Simulation summary

We ran B2GP-PLYP-D3(BJ)//ωB97X-D3(BJ) on the gas-phase dissociative ionization e⁻ + HfH3Cl → HfH2Cl + H⁺ + 2 e⁻ (remark: not checked against measurements) and found that its thermodynamic threshold energy at 0 K is 16.85 eV.

We ran r²SCAN-D4//ωB97X-D3(BJ) on the gas-phase dissociative ionization e⁻ + SnHMe2 → SnMe2⁺ + H + 2 e⁻ (remark: not checked against measurements) and found that its thermodynamic threshold energy at 0 K is 9.60 eV.

When the gas-phase dissociative ionization e⁻ + Ir(EtCp)(C2H4)2 → Ir(EtCp)(C2H4) + C2H4⁺ + 2 e⁻ is calculated with r²SCAN-D4//ωB97X-D3(BJ) (remark: not checked against measurements), the thermodynamic threshold energy at 0 K is 12.32 eV.

We ran ωB97M-V//ωB97X-D3(BJ) on electron-impact ion-pair formation from gas-phase AcOH yielding CH3CO⁺ and OH⁻ (parent molecule: acetic acid) (remark: not checked against measurements) and found that its thermodynamic threshold energy at 0 K is 9.86 eV.

When the gas-phase dissociative electron attachment e⁻ + GeMe2(CF3) → GeMe(CF3) + CH3⁻ is calculated with B2GP-PLYP-D3(BJ)//ωB97X-D3(BJ) (remark: not checked against measurements), the thermodynamic threshold energy at 0 K is 2.09 eV.

When the gas-phase dissociative ionization e⁻ + GaMe2(AsH3) → GaMe2⁺ + AsH3 + 2 e⁻ is calculated with ωB97M-V//ωB97X-D3(BJ) (remark: not checked against measurements), the thermodynamic threshold energy at 0 K is 6.04 eV.

We ran PBE0-D3(BJ)//ωB97X-D3(BJ) on dissociative electron attachment to gas-phase AlH2Br yielding Br⁻ and AlH2 (remark: not checked against measurements) and found that its thermodynamic threshold energy at 0 K is 1.07 eV.

When the SOF2⁺ + F + 2e⁻ channel in electron ionization of gaseous SOF3 is calculated with B2GP-PLYP-D3(BJ)//ωB97X-D3(BJ) (remark: not checked against measurements), the thermodynamic threshold energy at 0 K is 13.08 eV.

When the PHCl⁺ + Cl + 2e⁻ channel in electron ionization of gaseous PHCl2 is calculated with ωB97M-V//ωB97X-D3(BJ) (remark: not checked against measurements), the thermodynamic threshold energy at 0 K is 12.34 eV.

When the gas-phase dissociative electron attachment e⁻ + toluene → CH2Ph + H⁻ is calculated with ωB97M-V//ωB97X-D3(BJ) (remark: not checked against measurements), the thermodynamic threshold energy at 0 K is 3.07 eV.

We ran PBE0-D3(BJ)//ωB97X-D3(BJ) on the gas-phase dissociative ionization e⁻ + VMe → V + CH3⁺ + 2 e⁻ (remark: not checked against measurements; a ground state's spin is unsure) and found that its thermodynamic threshold energy at 0 K is 12.62 eV.

We ran PBE0-D3(BJ)//ωB97X-D3(BJ) on the gas-phase dissociative electron attachment e⁻ + IO → O + I⁻ (remark: not checked against measurements) and found that its thermodynamic threshold energy at 0 K is -0.68 eV.